First-principles data

cubic SrTiO3 (space group Pm-3m)
functional: SevenNet-0 (machine-learned potential)
bulk modulus: 167 GPa
experiment: bulk modulus 179 GPa

ordered Zn0.5Cd0.5S0.25Se0.25Te0.5 (space group Pm)
functional: PET-OMat-S (machine-learned potential)
bulk modulus: 44 GPa

ordered BiSbS1.5Se1.5 (space group Pm)
functional: PET-MAD-S 1.6+D3(BJ) (machine-learned potential)
bulk modulus: 26 GPa

PdAu2AgCu2Sn2 (space group Pm)
functional: PET-OMAD-S (machine-learned potential)
bulk modulus: 112 GPa

Ga3PAsSb (space group Cm)
functional: DFT (PBEsol)
bulk modulus: 67 GPa

Nb3Al8 (space group C2/m)
functional: PET-OMat-S (machine-learned potential)
bulk modulus: 126 GPa

Na8TiSiO8 (space group P1)
functional: SevenNet-0 (machine-learned potential)
bulk modulus: 51 GPa

ordered GeS0.25Te0.5Se0.25 (space group Pm)
functional: rVV10
bulk modulus: 26 GPa

Mo4W2C3Si3 (space group P321)
functional: SevenNet-0 (machine-learned potential)
bulk modulus: 247 GPa

Y2GaN3 (space group R3)
functional: PET-OMat-S+D3(BJ) (machine-learned potential)
bulk modulus: 125 GPa

FeCo2Ni2 (space group C2/m)
functional: MACE-MPA-0 (machine-learned potential)
bulk modulus: 187 GPa

PbSnSSe (space group R3m)
functional: DFT (PBEsol)
bulk modulus: 58 GPa

ordered Sn0.5Si0.5HfO4 (space group P-1)
functional: SevenNet-l3i5 (machine-learned potential)
bulk modulus: 206 GPa

ordered Sn0.125Ge0.25Si0.625 (space group Amm2)
functional: r2SCAN meta-GGA
bulk modulus: 81 GPa

aluminum
functional: r2SCAN+rVV10
bulk modulus: 93 GPa
experiment: bulk modulus 70 GPa (approximate)

LaY2BiSe4 (space group P4/mmm)
functional: DFT (PBE)
bulk modulus: 66 GPa